First-principles data

Crystal & Case & Method & Remark & ΔV (vacuum above minus vacuum below) [V] \\
\hline
InS monolayer with the GaSe structure on polar monolayer Ga$_{2}$Se$_{3}$ with the α-In$_{2}$Se$_{3}$ structure & (1×1)/(1×1) supercell, polar-layer lattice strained to fit, out-of-plane dipole of the polar layer away from the GaSe-type InS on its sixfold side & HSE06-D3(BJ) on r2SCAN+rVV10 geometries & not checked against measurements & -1.236 \\
single-layer SnS$_{2}$ stacked on polar single-layer Al$_{2}$Se$_{3}$ with the α-In$_{2}$Se$_{3}$ structure & 1×1-on-1×1 interface, polar layer strained to the common lattice, its dipole oriented away from the SnS$_{2}$ adjoining its hexacoordinate side & optB86b-vdW & not checked against measurements & -1.913 \\
an α-In2Se3-type monolayer of AlGaTe3 (Te-Al-Te-Ga-Te from the bottom) & the polar form is the one with its fourfold metal below, in the reversed form with its fourfold metal above, on the polar form's lattice & DFT-PBEsol & not checked against measurements; the polar form is unstable & 1.148 \\
monolayer H-WTe$_{2}$ on a polar α-In$_{2}$Se$_{3}$-type Ga$_{2}$S$_{3}$ monolayer & 1×1 on 1×1 cells, the polar layer strained to fit, the polar layer's dipole towards H-WTe2, which lies on its fourfold side & optB86b-vdW & not checked against measurements & 1.487 \\
single-layer GaSe stacked on polar single-layer Al$_{2}$Se$_{3}$ with the α-In$_{2}$Se$_{3}$ structure & 1×1-on-1×1 interface, polar layer strained to the common lattice, its dipole oriented away from the GaSe adjoining its hexacoordinate side & rev-vdW-DF2 & not checked against measurements & -1.719 \\